compound	theory	remark	formation energy of the neutral defect under Mo-rich conditions, with C from graphite [eV]	formation energy of the neutral defect under S-rich conditions, with C from graphite [eV]
C substituting for S beside an empty S site in the other S sublayer of an unsupported 2H-MoS$_{2}$ monolayer	r²SCAN+rVV10	a lower bound, as the guest's own compounds aren't counted; not checked against measurements	2.78	5.56